Computed values

| formula | space group | case | method | remark | surface energy [J/m2] |
|---|---|---|---|---|---|
| Y2Sc3AlN6 | C2/m, no. 12 | (010) surface plane, 4.9 Å film | DFT (LDA) | doubtful: it includes the strain energy of another functional's geometry | 3.05 |